DFT results

Compound & Symmetry & Case & Functional & Remark & Result \\
\hline
trigonal Ge$_3$Si & P3m1 & - & LDA & doubtful: it includes the strain energy of another functional's geometry & enthalpy of formation 0.0 eV/atom \\
monoclinic GeO$_4$Si & P2$_1$/c & substitutional Ag impurity at the Si site (Ag$_{\mathrm{Si}}$), 1 out of 6 & PBE & - & cell spin magnetic moment 1 Bohr magnetons; largest local spin magnetic moment μ$_{spin}$ 0.369 Bohr magnetons \\
rhombohedral CHfNZr & R3m & (11-20) slab, 8.1 Å thick film & PBE & - & WF 3.1 eV \\
orthorhombic AlIn$_2$N$_5$Sc$_2$ & Imm2 & (010) slab, 9.1 Å thick film & AM05 & - & valence band maximum below the vacuum level 3.9 eV \\
monoclinic S$_{10}$Sn$_4$V & C2/m & 2D sheet, 2-layer-thick film & PBE+D3(BJ) & doubtful: the cells may differ in a second way, such as a distortion that only some of them made, so their differences needn't come from the stated change & valence band maximum below the vacuum level 5.9 eV \\
trigonal AlBNP & P3m1 & substitutional Zn impurity at the Al site (Zn$_{\mathrm{Al}}$), 1 out of 9 & PBE+D3(BJ) & doubtful & cell spin magnetic moment 1 Bohr magnetons \\
rucklidgeite (Bi$_2$PbTe$_4$) & - & 2D sheet, layer number N = 1 & optB88-vdW & - & electron band mass 0.10 mₑ \\
tetragonal Au$_2$KNa$_5$O$_2$ & I4/mmm & - & PBEsol & - & enthalpy of formation -0.8 eV/atom \\